Computed values

r2SCAN meta-GGA predicts that B2 PdBe [Pm-3m] has a calculated energy band gap of 0.0 eV.
DD-r2SCANH with spin-orbit coupling gives Mg2NbN3 [Ccc2, No. 37] a calculated energy band gap of 3.0 eV.
G0W0 with spin-orbit coupling gives K2CaCdSb2 [Pmc21, No. 26] a calculated energy band gap of 1.1 eV.
HSE06 hybrid DFT gives Ag2TcBr6 [P-31m] a calculated energy band gap of 1.8 eV.